Formula	Symmetry	Theory	Cell volume per atom [Å³ per atom]
sodium cyanide	P6_3mc	DFT-PBE	21.5
SnNi2Mn2As	I-42d	DFT-r2SCAN	15.8